formula  case  method  remark  result
amorphous ternary oxide containing indium and zinc in a mole ratio of 1 to 2  O atom (neighbours Zn at 2.00 Å (which has 3 O), In at 2.14 Å (5 O), In at 2.22 Å (5 O), Zn at 2.23 Å (5 O), Zn at 2.24 Å (5 O); 2.85 Å from the defect) at an O vacancy with one H 2.7 Å away (charge 0; as H on metal; the missing O was bonded to 1 In and 3 Zn; the metals nearest to the vacant site are Zn at 1.8 Å, Zn at 1.9 Å, Zn at 1.9 Å, In at 2.6 Å and In at 2.9 Å)  LAK on r2SCAN geometries  a learned potential made the glass; it may ionize in a larger cell; this form is never the stable one in HSE06  site-projected s spin magnetisation (PAW sphere) 0.004 electrons; l = 1 projected spin population in the atom's PAW augmentation sphere 0.042 electrons
amorphous In-Zn oxide (In:Zn = 2:1)  In atom (neighbours O at 2.09, 2.12, 2.19, 2.21, 2.26 and 2.52 Å; nearest metal Zn at 3.13 Å; 6.17 Å from the defect) at an O vacancy holding one H (charge 0; as H on metal; the missing O was bonded to 2 In and 2 Zn; nearest metals Zn at 1.8 Å, Zn at 2.1 Å, In at 2.5 Å, In at 2.8 Å and In at 3.1 Å)  HSE06 on r2SCAN geometries  a learned potential made the glass; it may ionize in a larger cell; this form is never the stable one in HSE06  site-projected s spin magnetisation (PAW sphere) 0.002 electrons; l = 1 projected spin population in the atom's PAW augmentation sphere 0.001 electrons; d contribution to the atomic spin moment inside the PAW sphere 0.000 electrons